Calculated properties

compound, space group, system, method, remark, vacuum work function [eV], lab value
MnCo2Ga8, Cmmm, "(110) surface, 19.2 Å film", hybrid DFT (HSE06), doubtful, 4.23, -
Nb, Fd-3m, "(111) surface, 15.4 Å film", DFT (r2SCAN), -, 4.21, "Nb (Im-3m): work function 4.37 eV (single crystal, (111) face, recommended from several methods)"
Nb5Mo4, I4/mmm, "(110) surface, 6.8 Å film", DFT (r2SCAN), -, 4.59, -
NbMoN, P3m1, "(11-20) surface, 4.6 Å film", DFT-PBEsol, -, 3.74, -
Mn3Zr3Ge2Si, -, "(10-10) slab, slab thickness of about 11 Å, indexed in the ordered cell, Ge atoms nearest the surface replaced with Pb", hybrid DFT (HSE06), doubtful, 3.89, -
AuAg4In, -, "(100) film, about 13 Å thick (on the ordered crystal's own axes)", DFT-PBEsol, -, 4.31, -
SmOBr, P4/nmm, "(100) surface, 3.9 Å film", PBEsol+SOC, -, 5.75, -
rhombohedral Pd3S2, R32, "(10-11) surface, film 4.4 angstroms in thickness", hybrid DFT (HSE06), doubtful, 5.00, -